First-principles data

SevenNet-l3i5 (machine-learned potential) gives CrAu3 (space group No. 221) (in the CrIr3 lattice) a lowest zone-center optical phonon frequency (negative if imaginary) of 116.1 cm^-1. PET-OMAD-S (machine-learned potential) predicts that InAl4P5 (space group No. 160) (4.5 GPa) has a lowest zone-center optical phonon frequency (negative if imaginary) of 44.75 cm^-1. PBEsol+D3 gives CsSnCl2Br (space group No. 8) a lowest zone-center optical phonon frequency (negative if imaginary) of 21.32 cm^-1. MACE-MPA-0 (machine-learned potential) gives Ba2Pd3Ga (space group No. 25) (in the Ba2Au3Ga lattice) a lowest zone-center optical phonon frequency (negative if imaginary) of 39.88 cm^-1. HSE06 hybrid DFT gives LiCa4B3N6 (space group No. 229) a lowest zone-center optical phonon frequency (negative if imaginary) of 139.2 cm^-1. DFT (PBEsol) predicts that V2MoN3 (space group No. 155) has a lowest zone-center optical phonon frequency (negative if imaginary) of 323.4 cm^-1. r2SCAN meta-GGA predicts that B2Al2N3As (space group No. 25) has a lowest zone-center optical phonon frequency (negative if imaginary) of -292.6 cm^-1. DFT (PBEsol) predicts that TiNbO4 (space group No. 119) (+1% uniaxial deformation along [001]) has a lowest zone-center optical phonon frequency (negative if imaginary) of 123.0 cm^-1. DFT (PBEsol) predicts that PtSi4C4Sn (space group No. 156) has a lowest zone-center optical phonon frequency (negative if imaginary) of 49.53 cm^-1. HSE06 hybrid DFT predicts that θ-Al2Cu (space group No. 140) has a lowest zone-center optical phonon frequency (negative if imaginary) of 137.5 cm^-1. MACE-MPA-0 (machine-learned potential) predicts that TiNbAl (space group No. 44) has a lowest zone-center optical phonon frequency (negative if imaginary) of 153.3 cm^-1. r2SCAN meta-GGA gives WRuAl2 (space group No. 63) a lowest zone-center optical phonon frequency (negative if imaginary) of -44.82 cm^-1.